Calculated properties

Mg3Y4Ru2 (P2/m), (110) surface, 6.8 Å film | PBEsol | E_vac − E_F 3.00 eV